* orthorhombic SrSF in Cmce, F-site vacancy, in the growth that favours it most: r2SCAN with HSE06 band edges defect formation energy E^f for a mid-gap Fermi level 1.13 eV
* GaAlO3 in Pna21, Al vacancy, site 4a at 0.19 0.16 0.41, in the growth that favours it most: r2SCAN with HSE06 band edges defect formation energy E^f for a mid-gap Fermi level 4.04 eV
* tetragonal MgCdGe₂As₄ in I4̄, substitutional Sb impurity at the Ge site, site 2d at 0 0.5 0.75, in the growth that favours it most: r2SCAN+rVV10 with HSE06 band edges defect formation energy E^f for a mid-gap Fermi level 0.73 eV
* monoclinic lanthanum diarsenide in P2₁/c, La-site vacancy, in the growth that favours it most: r2SCAN+rVV10 with HSE06 band edges (remark: further charges may be stable) defect formation energy E^f for a mid-gap Fermi level 2.46 eV
* YCuSe2 in C2/m, interstitial H, in the growth that favours it most: r2SCAN with HSE06 band edges defect formation energy E^f for a mid-gap Fermi level 1.86 eV
* rhombohedral AuOF in R3̄, substitutional Tm impurity at the Au site, in equilibrium with the phases into which the crystal would decompose: r2SCAN with HSE06 band edges defect formation energy E^f for a mid-gap Fermi level 3.16 eV
* Mg2ZnO3 in P-3m1, Mg vacancy, in the growth that favours it most: r2SCAN with HSE06 band edges defect formation energy E^f for a mid-gap Fermi level 1.05 eV
* trigonal Fr₃Lu(PO₄)₂ in P3̄m1, substitutional Zr impurity at the Lu site, in the growth that favours it most: r2SCAN with HSE06 band edges defect formation energy E^f for a mid-gap Fermi level -0.17 eV
* HfZrO4 in P21, F on O's site, site 2a at 0.43 0.14 0.37, in the growth that favours it most: r2SCAN with HSE06 band edges defect formation energy E^f for a mid-gap Fermi level -1.42 eV
* monoclinic CuNbO₃ in P2₁/c, Cu-site vacancy, in the growth that favours it most: r2SCAN with HSE06 band edges (remark: further charges may be stable) defect formation energy E^f for a mid-gap Fermi level -0.21 eV
* BiCuOSe in P4/nmm, Bi on Cu's site, in the growth that favours it most: r2SCAN with HSE06 band edges (remark: further charges may be stable) defect formation energy E^f for a mid-gap Fermi level 2.20 eV
* rhombohedral Cs₂LiAl₃F₁₂ in R3̄m, H interstitial, in the growth that favours it most: r2SCAN with HSE06 band edges defect formation energy E^f for a mid-gap Fermi level 1.23 eV
* monoclinic Cu₂HgSiTe₃Se in Cm, substitutional Eu impurity at the Hg site, in the growth that favours it most: r2SCAN+rVV10 with HSE06 band edges defect formation energy E^f for a mid-gap Fermi level 1.49 eV
* tetragonal BaCaTe₄ in P4/nbm, substitutional Se impurity at the Te site, in the growth that favours it most: r2SCAN+rVV10 with HSE06 band edges defect formation energy E^f for a mid-gap Fermi level 0.56 eV
* monoclinic Ca₂ScSbO₆ in P2₁/c, antisite Sc on the Sb sublattice, in the growth that favours it most: r2SCAN with HSE06 band edges (remark: further charges may be stable) defect formation energy E^f for a mid-gap Fermi level 0.23 eV
* BaRh2Si9 in C2/c, B on Si's site, site 4e at 0 0.75 0.25, in the growth that favours it most: r2SCAN with HSE06 band edges defect formation energy E^f for a mid-gap Fermi level 0.86 eV
* BaTb2S4 in Pnma, La on Ba's site, in the growth that favours it most: r2SCAN+rVV10 with HSE06 band edges defect formation energy E^f for a mid-gap Fermi level -0.93 eV
* anatase titanium dioxide, substitutional Bi impurity at the Ti site, in the growth that favours it most: r2SCAN with HSE06 band edges defect formation energy E^f for a mid-gap Fermi level 1.74 eV
* ZnIn2TeSe3 in P1, Se on Te's site, in the growth that favours it most: r2SCAN+rVV10 with HSE06 band edges defect formation energy E^f for a mid-gap Fermi level -0.02 eV
* chalcopyrite-type BeSiP₂, Si-site vacancy, in the growth that favours it most: r2SCAN with HSE06 band edges (remark: further charges may be stable) defect formation energy E^f for a mid-gap Fermi level 2.81 eV
* orthorhombic MgCdTe₂ in Pmn2₁, antisite Cd on the Mg sublattice, in the growth that favours it most: r2SCAN+rVV10 with HSE06 band edges defect formation energy E^f for a mid-gap Fermi level 0.01 eV
* tetragonal CuAlSnSe₄ in I4̄, substitutional Mg impurity at the Al site, in the growth that favours it most: r2SCAN+rVV10 with HSE06 band edges defect formation energy E^f for a mid-gap Fermi level 0.65 eV
* 2H-tungsten diselenide, Li interstitial, in the growth that favours it most: r2SCAN+rVV10 with HSE06 band edges defect formation energy E^f for a mid-gap Fermi level 1.06 eV
* orthorhombic CuInHfS₄ in Imma, Hf-site vacancy, in the growth that favours it most: r2SCAN with HSE06 band edges (remark: further charges may be stable) defect formation energy E^f for a mid-gap Fermi level 2.59 eV
* half-Heusler ScPtSb, substitutional O impurity at the Sb site, in the growth that favours it most: r2SCAN with HSE06 band edges defect formation energy E^f for a mid-gap Fermi level 4.55 eV
* galena (lead(II) sulfide) in Fm3̄m, substitutional Fe impurity at the Pb site, in the growth that favours it most: r2SCAN+rVV10 with HSE06 band edges defect formation energy E^f for a mid-gap Fermi level 1.14 eV
* triclinic Ba₂BiO₄ in P1, O-site vacancy, site 1a at 0.66 0.68 0.86, in the growth that favours it most: r2SCAN with HSE06 band edges (remark: further charges may be stable) defect formation energy E^f for a mid-gap Fermi level 0.91 eV
* trigonal Zn₂SeS in P3m1, antisite S on the Zn sublattice, site 1b at 1/3 2/3 0.48, in the growth that favours it most: r2SCAN with HSE06 band edges (remark: further charges may be stable) defect formation energy E^f for a mid-gap Fermi level 2.32 eV
* CaAg2O4 in I41/a, interstitial Ag, in equilibrium with the phases into which the crystal would decompose: r2SCAN with HSE06 band edges (remark: further charges may be stable) defect formation energy E^f for a mid-gap Fermi level 2.71 eV
* InGa2N3 in Cmc21, N vacancy, site 4a at 0 0.19 0.59, in equilibrium with the phases into which the crystal would decompose: r2SCAN with HSE06 band edges defect formation energy E^f for a mid-gap Fermi level 1.39 eV
* monoclinic Sr₂Pt(OH)₈ in P2₁/c, substitutional Li impurity at the Sr site, in the growth that favours it most: r2SCAN with HSE06 band edges (remark: further charges may be stable) defect formation energy E^f for a mid-gap Fermi level 0.87 eV
* Sb4Se3S3 in Pmc21, N on Se's site, site 2a at 0 0.05 0.69, in the growth that favours it most: r2SCAN+rVV10 with HSE06 band edges (remark: further charges may be stable) defect formation energy E^f for a mid-gap Fermi level 2.28 eV